First-principles data

MACE-MPA-0+D3(BJ) (machine-learned potential) gives tetragonal ZrHfPb2O6 (P4/mmm, No. 123) (at 3 GPa) a lowest zone-centre optic mode frequency (negative when imaginary) of -117.4 cm^-1.